## GaIn2N2As [P3m1]
MACE-MPA-0 (machine-learned potential) results
remark: without LO-TO splitting
highest Γ-point phonon frequency: 535 cm^-1